{"formula": "H3SBr", "sg": "R3m", "case": "+3% uniaxial strain along [1-100], other dimensions held", "xc": "r²SCAN+D3(BJ)", "remark": "doubtful: it relaxed to a cell whose proportions differ from the given one's by over 8%", "wavenumber of the lowest-lying optical phonon at the Brillouin zone centre (negative if imaginary) [cm^-1]": 93.02}
{"formula": "NaAg4Br5", "sg": "I4/mmm", "xc": "EV93", "ε∞ (isotropic average)": 4.549, "zero-frequency electronic refractive index (directional average)": 2.133, "refractive index difference ne − no": -0.026}